Computed values

* trigonal Ca₄In₂Te₅ (P3̄m1): DFT-r2SCAN net spin moment 0.00 μB/atom
* orthorhombic GdPdSn (Pnma): DFT-PBE net spin moment 0.00 μB/atom
* monoclinic Cs₂HgSiO₄ (C2): r²SCAN+rVV10 net spin moment 0.00 μB/atom
* cubic Rb₂ScGaF₆ (Fm3̄m): DFT-r2SCAN net spin moment 0.00 μB/atom
* cristobalite-type BPO4 (I-4): DFT-HSE06 net spin moment 0.00 μB/atom
* CoIBr (Cc): r²SCAN+U net spin moment 0.00 μB/atom
* tetragonal CsTi₂O₃F₃ (I4₁): DFT-r2SCAN net spin moment 0.00 μB/atom
* chalcopyrite LiGaTe₂: HSEsol net spin moment 0.00 μB/atom
* rhombohedral NiCoO₃ (R3̄m): DFT-r2SCAN net spin moment 0.00 μB/atom
* Rb2ZrBr6 (Fm-3m): r²SCAN+rVV10 net spin moment 0.00 μB/atom
* orthorhombic Li₇Sn₂ (Cmmm): DFT-r2SCAN net spin moment 0.00 μB/atom
* tetragonal LaIrIn₅ (P4/mmm): DFT-r2SCAN net spin moment 0.00 μB/atom
* tetragonal KPt₂B₂ (I4/mmm): DFT-PBE net spin moment 0.00 μB/atom
* BaBe2P2 (P-3m1): r²SCAN+rVV10 net spin moment 0.00 μB/atom
* orthorhombic Li₃CrO₄ (Pmn2₁): DFT-r2SCAN net spin moment 0.12 μB/atom
* PbLuCuS3 (Cmcm): r²SCAN+rVV10 net spin moment 0.00 μB/atom